First-principles data

| Formula | Space group | System | Method | Electron effective mass [electron masses] |
|---|---|---|---|---|
| CsZnI3 | C2/m | - | r²SCAN | 0.41 |
| PdSeO3 (palladium selenite) | C2/m | two-dimensional crystal, 3-layer-thick film | MS0 | 1.03 |